According to PBE+D3(BJ), a 2D form of Ga₂SeS (bilayer, one layer rotated by 180°, S at the hollow site) (remark: doubtful) has an electron affinity of 3.77 eV.

According to SCAN, a 2D form of InGaS₂ (two stacked monolayers, same orientation, sulfur over hollow sites) (remark: doubtful) has an electron affinity of 4.14 eV.

At the HSE06@PBE level, a 2D form of GaTe (bilayer, 180° twist, Te on top of Te) shows an electron affinity of 3.64 eV.

According to DFT-LDA, a 2D form of CdCl₂ has an electron affinity of 4.46 eV.

At the rev-vdW-DF2 level, a 2D form of Ge₂SbBiSe₅ (2L, θ = 180°, Se atop Sb) (remark: doubtful) shows an electron affinity of 4.92 eV.

According to DFT-LDA, a 2D form of Bi₂SeTe₂ has an electron affinity of 4.75 eV.

At the GGA-PBEsol level, a 2D form of PbCl₂ (bilayer, 180° twist, Cl on top of Cl) shows an electron affinity of 4.39 eV.

At the optB86b-vdW level, a 2D form of MoS₂ (bilayer, 180° twist, S on top of S) shows an electron affinity of 4.31 eV.